Within DD-r2SCANH, a neutral Si-on-Zn antisite in ZnSi3O7 (space group Cc) (44-atom cell) is found to have a calculated largest eigenvalue gap in the neighborhood of the Fermi level of 6.395 eV and a calculated highest occupied to lowest unoccupied eigenvalue gap of 6.395 eV.
Within DFT-PBEsol, the (10-10) surface of LaRuIn (space group P-62m) (19.3 Å film) is found to have a DOS within ~0.2 eV of EF of 0.679 states/eV per atom.